According to r2SCAN+SOC, Co2PdSn4 (R-3m) (+2.25% biaxial strain in the (0001) plane) has a theoretical band-gap energy of 0.00 eV.
According to LAK, PtS<sub>2</sub>Cl<sub>2</sub> (C2/m, monoclinic) (+1.6% strain applied along the [010] axis) has a theoretical band-gap energy of 0.83 eV.
According to DD-r2SCANH, ZnSbInS<sub>4</sub> (Imma, orthorhombic) has a theoretical band-gap energy of 1.04 eV.
At the HSE06 hybrid DFT level, ordered Mg<sub>0.5</sub>Hg<sub>0.5</sub>Se (I-42d, tetragonal) (-2% strain applied along the [001] axis) shows a theoretical band-gap energy of 1.60 eV.
According to rSCAN, SeS<sub>2</sub> (C2, monoclinic) has a theoretical band-gap energy of 1.74 eV.
At the AM05 level, CuAl2-type Ta2Ni (I4/mcm) (+3% biaxial strain in the (001) plane) shows a theoretical band-gap energy of 0.00 eV. When unstrained Ta2Ni (C16, I4/mcm) is measured, the band gap is 0 eV (a metal, no gap).
According to HSE06 hybrid DFT, CeK2CsCl6 (R3) has a theoretical band-gap energy of 4.86 eV.
At the HSE06 hybrid DFT level, ordered Cs<sub>2</sub>ZnSn<sub>0.5</sub>Si<sub>0.5</sub> (Amm2, orthorhombic) shows a theoretical band-gap energy of 0.89 eV.